Simulation summary

1. Pd3Ge2 (Cmcm): r2SCAN+rVV10 formation energy per atom -0.45 eV atom⁻¹
2. FeSi-type ZrSb, (110) surface: r2SCAN meta-GGA surface energy per unit area 1.18 J m⁻²
3. orthorhombic Sr2Ge (Pnma): r2SCAN meta-GGA formation energy per atom -0.65 eV atom⁻¹
4. YCo2Ge2 (I4/mmm): r2SCAN+rVV10, for the best-conducting or the mean polarisation (remark: above a zero of ε1 at 1.67 eV that is too damped to count) first plasmon energy Ep (best-conducting or mean polarisation) 17.27 eV
5. Ni2ZrGe (P63/mmc): r2SCAN meta-GGA V/N 14.2 Å3/atom
6. β-WB: phonons alone in r2SCAN, at 300 K electron mean free path λ at 300 K (r2SCAN) 6.2 nm
7. Mg3HfPt4 (Pmma): r2SCAN meta-GGA shear modulus G 63 GPa, elastic modulus (E) 167 GPa
8. AcIr2Sn2 (P4/nmm): r2SCAN meta-GGA mass per unit volume 12.43 g/cc, E_hull (compound itself excluded from the hull) -57 meV atom⁻¹, cohesive energy (E_coh) 5.52 eV atom⁻¹, density of states at the Fermi energy 0.55 per eV per atom
9. Nb4CoSi (P4/mcc): DFT (PBEsol) K0 205 GPa
10. Bi4MgO9 (P2/c): HSE06 hybrid DFT computed bandgap 2.59 eV
11. Pb2ZrTiO6 (I4mm): HSE06 with spin-orbit coupling where it matters, at 300 K valence-band DOS effective mass md* from HSE06 0.96 m₀
12. cuspidine-type La4Ga2O9: r2SCANh static εr 15.5
13. UNi4Pt (F-43m), (100) surface: r2SCAN meta-GGA surface energy per unit area 2.33 J m⁻²
14. K5AuCl4 (C2/m): rev-vdW-DF2 formation energy per atom -1.75 eV atom⁻¹
15. tetradymite-type Bi2Te2Se: r2SCAN meta-GGA shear modulus G 13 GPa, elastic modulus (E) 32 GPa
16. Ti3TaN (Pm): r2SCAN meta-GGA magnetic moment 0.00 Bohr magnetons per atom